Calculated properties

According to harmonic transition-state theory on rev-vdW-DF2, the reaction Mo(CH2CHCH2)Cp(CO)2* + H* → Mo(CH2CHCH2)(CO)2* + CpH* on Mo(321) (remark: this method missed its lab check on barriers; an adsorbate's ring lies on the surface, and has nearly left its metal; the barrier may be far too high, as the path may not begin at the reactant's lowest pose; only an estimate, as no saddle converged) has a log10 of the forward rate constant in s⁻¹ (200 °C, per site at unit coverages) of 0.8, a log10 of the forward rate constant in s⁻¹ (300 °C, per site at unit coverages) of 3.0 and a log10 of the forward rate constant in s⁻¹ (400 °C, per site at unit coverages) of 4.5.
According to harmonic transition-state theory on rev-vdW-DF2, the reaction RhCl3* → RhCl2* + Cl* on Rh(111) precovered with 7.9 NH per nm² (1.01 nm² cell) (remark: this method missed its lab check on clean surfaces' barriers; the layer rearranges into a higher form than its reference, and a lower one may exist; may be too fast, as any rise to the separated fragments isn't counted) has a log10 of the forward rate constant in s⁻¹ (200 °C) of 9.5, a log10 of the forward rate constant in s⁻¹ (300 °C) of 10.1, a log10 of the forward rate constant in s⁻¹ (400 °C) of 10.5 and a log10 of the reaction probability per collision from the gas (300 °C, if the layer doesn't block it) of 0.0.
At the harmonic transition-state theory on RPBE//rev-vdW-DF2 level, SiH₃N(CH₃)₂* dissociation into SiH₂N(CH₃)₂* and H* on the Si-terminated (112) surface of tetragonal WSi₂ with 12.9 preadsorbed O atoms per nm² (1.24 nm² cell) (remark: the surface itself rearranges; may include a further rebuilding of the surface; may be too fast, as any rise to the separated fragments isn't counted) shows a log10 of the forward rate constant in s⁻¹ (200 °C) of -1.9, a log10 of the forward rate constant in s⁻¹ (300 °C) of 0.6 and a log10 of the forward rate constant in s⁻¹ (400 °C) of 2.4.
According to harmonic transition-state theory on optB88-vdW//rev-vdW-DF2, the reaction Ni(CH2CHCH2)(Cp)* → Ni(cyclo[CCHCHCHCH])(CH2CHCH2)* + H* on Ni/Si-terminated NiSi(111) precovered with 1.7 CH2CHCH2 per nm² (1.16 nm² cell) (remark: the same calculation in rev-vdW-DF2 missed its lab check on clean surfaces' barriers; the barrier may be far too high, as the path may not begin at the reactant's lowest pose; may be too fast, as any rise to the separated fragments isn't counted) has a log10 of the forward rate constant in s⁻¹ (200 °C) of 3.3, a log10 of the forward rate constant in s⁻¹ (300 °C) of 4.9, a log10 of the forward rate constant in s⁻¹ (400 °C) of 6.1 and a log10 of the reaction probability per collision from the gas (300 °C, if the layer doesn't block it) of 0.0.
According to harmonic transition-state theory on RPBE//rev-vdW-DF2, the reaction Ni(Me-amd)2* → Ni(CH3NC(CH3)NCH2)(Me-amd)* + H* on Al/Ni-terminated NiAl(110) precovered with 21.9 Ni per nm² (1.64 nm² cell, Me-amd: N,N'-dimethylacetamidinate) (remark: the surface itself rearranges; may include the slab's own magnetism; the program warned about an electronic state; may be too fast, as any rise to the separated fragments isn't counted) has a log10 of the forward rate constant in s⁻¹ (200 °C) of 6.3, a log10 of the forward rate constant in s⁻¹ (300 °C) of 7.7 and a log10 of the forward rate constant in s⁻¹ (400 °C) of 8.6.
At the harmonic transition-state theory on optB88-vdW//rev-vdW-DF2 level, the reaction Al(C₂H₅)₃I(a) + Cu(a) → Al(C₂H₅)₂I(a) + Cu(C₂H₅)(a) on Al/Cu-terminated (101) θ-CuAl₂ (remark: the same calculation in rev-vdW-DF2 missed its lab check on barriers; a lower path, on which other bonds change too, may exist; only an estimate, as no saddle converged) shows a log10 of the forward rate constant in s⁻¹ (200 °C, per site at unit coverages) of 6.2, a log10 of the forward rate constant in s⁻¹ (300 °C, per site at unit coverages) of 7.3 and a log10 of the forward rate constant in s⁻¹ (400 °C, per site at unit coverages) of 8.1.
According to harmonic transition-state theory on rev-vdW-DF2, Ru(CO)₃* → Ru(CO)₂* + CO* on Al/Ru-terminated RuAl(110) (remark: this method missed its lab check on barriers) has a log10 of the forward rate constant in s⁻¹ (200 °C) of 11.9, a log10 of the forward rate constant in s⁻¹ (300 °C) of 12.0, a log10 of the forward rate constant in s⁻¹ (400 °C) of 12.1 and a log10 of the backward rate constant in s⁻¹ (300 °C, per site at unit coverages) of 9.6.
According to harmonic transition-state theory on optB88-vdW//rev-vdW-DF2, the decomposition of *SiCl₂CH₃ to *CH₃ and *SiCl₂ over ScSi(010) terminated by both Sc and Si (lattice constants c < a < b) (remark: the same calculation in rev-vdW-DF2 missed its lab check on barriers; only an estimate, as no saddle converged) has a log10 of the forward rate constant in s⁻¹ (200 °C) of 8.4, a log10 of the forward rate constant in s⁻¹ (300 °C) of 9.4, a log10 of the forward rate constant in s⁻¹ (400 °C) of 10.1 and a log10 of the backward rate constant in s⁻¹ (300 °C, per site at unit coverages) of 9.9.
According to harmonic transition-state theory on rev-vdW-DF2, the splitting of surface-bound SiH₂Cl₂ into adsorbed SiH₂Cl and one chlorine adatom on the silicon-terminated (111) face of CoSi₂ precovered with 5.4 cobalt atoms per square nanometer (1.12 nm² cell) (remark: this method missed its lab check on clean surfaces' barriers; an adsorbed state may be short-lived; it may split as it lands; the barrier may be far too high, as the path may not begin at the reactant's lowest pose; the program warned about an electronic state) has a log10 of the forward rate constant in s⁻¹ (200 °C) of -7.4, a log10 of the forward rate constant in s⁻¹ (300 °C) of -3.9 and a log10 of the forward rate constant in s⁻¹ (400 °C) of -1.4.
According to harmonic transition-state theory on optB88-vdW//rev-vdW-DF2, HCOOH(ads) → COOH(ads) + H(ads) on Ru(101̄5) at an O precoverage of 8.9 nm⁻² (1.35 nm² cell) (remark: the same calculation in rev-vdW-DF2 missed its lab check on clean surfaces' barriers; the layer rearranges into a higher form than its reference, and a lower one may exist; the search may have missed a lower arrangement of the layer) has a log10 of the forward rate constant in s⁻¹ (200 °C) of 2.4, a log10 of the forward rate constant in s⁻¹ (300 °C) of 4.1, a log10 of the forward rate constant in s⁻¹ (400 °C) of 5.4 and a log10 of the backward rate constant in s⁻¹ (300 °C, per site at unit coverages) of 7.6.
At the harmonic transition-state theory on rev-vdW-DF2 level, the reaction Hf(NH2)(Cp)* → HfCp(NH)* + H* on Hf/N-terminated HfN(100) (remark: this method missed its lab check on barriers; the barrier may be too low, as DFT didn't follow the whole path) shows a log10 of the forward rate constant in s⁻¹ (200 °C) of 6.6, a log10 of the forward rate constant in s⁻¹ (300 °C) of 7.7, a log10 of the forward rate constant in s⁻¹ (400 °C) of 8.5 and a log10 of the backward rate constant in s⁻¹ (300 °C, per site at unit coverages) of 4.3.
At the harmonic transition-state theory on rev-vdW-DF2 level, the reaction Ta((CH3)3CN)(HN(CH3)2)N* → Ta((CH3)3CN)N* + HN(CH3)2* on N-terminated ε-TaN(10-11) (remark: this method missed its lab check on barriers; the barrier may be far too high, as the path may not begin at the reactant's lowest pose; the saddle is mainly another motion than the bond's breaking) shows a log10 of the forward rate constant in s⁻¹ (200 °C) of 1.2, a log10 of the forward rate constant in s⁻¹ (300 °C) of 3.3, a log10 of the forward rate constant in s⁻¹ (400 °C) of 4.8 and a log10 of the backward rate constant in s⁻¹ (300 °C, per site at unit coverages) of 2.2.
According to harmonic transition-state theory on rev-vdW-DF2, Co(CO)₃(NO)* → Co(CO)₃* + NO* on CH₃CH(CH₂)CH₃-precovered (2.2 nm⁻²) Al/Co-terminated CoAl(110) (0.91 nm² cell) (remark: this method missed its lab check on clean surfaces' barriers; an adsorbed state may be short-lived; it may split as it lands; the layer rearranges into a higher form than its reference, and a lower one may exist; the barrier may be far too high, as the top wasn't joined to the reactant; no saddle, as the path falls straight to the products; may be too fast, as any rise to the separated fragments isn't counted) has a log10 of the forward rate constant in s⁻¹ (200 °C) of 7.9, a log10 of the forward rate constant in s⁻¹ (300 °C) of 8.6 and a log10 of the forward rate constant in s⁻¹ (400 °C) of 9.1.
At the harmonic transition-state theory on optB88-vdW//rev-vdW-DF2 level, MoO₂Br₂* dissociation into MoOBr₂* and O* on the Si-terminated (112) surface of tetragonal MoSi₂ with 6.5 preadsorbed Br atoms per nm² (1.24 nm² cell) (remark: the same calculation in rev-vdW-DF2 missed its lab check on clean surfaces' barriers; the surface itself rearranges; it may split as it lands; the layer has a lower arrangement that the search missed; the saddle has no imaginary mode on a rigid slab; may be too fast, as any rise to the separated fragments isn't counted) shows a log10 of the forward rate constant in s⁻¹ (200 °C) of 0.6, a log10 of the forward rate constant in s⁻¹ (300 °C) of 2.7 and a log10 of the forward rate constant in s⁻¹ (400 °C) of 4.2.
According to harmonic transition-state theory on RPBE//rev-vdW-DF2, the reaction Ir(C2H4)2(acac)* → Ir(C2H4)2* + acac* on Ir(111) precovered with 5.6 NH per nm² (1.61 nm² cell, acac: acetylacetonate) (remark: the layer has a lower arrangement that the search missed; the search may have missed a lower arrangement of the layer; may be too fast, as any rise to the separated fragments isn't counted; the reactant is unbound in this method, so this means little) has a log10 of the forward rate constant in s⁻¹ (200 °C) of 10.5, a log10 of the forward rate constant in s⁻¹ (300 °C) of 11.1 and a log10 of the forward rate constant in s⁻¹ (400 °C) of 11.4.
At the harmonic transition-state theory on r²SCAN+rVV10//rev-vdW-DF2 level, the splitting of surface-bound TaF₅ into adsorbed TaF₄ and one fluorine adatom on the aluminum-terminated (110) face of Al₃Ta precovered with 17.2 hydrogen atoms per square nanometer (1.4 nm² cell) (remark: the same calculation in rev-vdW-DF2 missed its lab check on clean surfaces' barriers; the surface itself rearranges; the search may have missed a lower arrangement of the layer; may include a further rebuilding of the surface; may be too fast, as any rise to the separated fragments isn't counted) shows a log10 of the forward rate constant in s⁻¹ (200 °C) of 4.2, a log10 of the forward rate constant in s⁻¹ (300 °C) of 5.6 and a log10 of the forward rate constant in s⁻¹ (400 °C) of 6.5.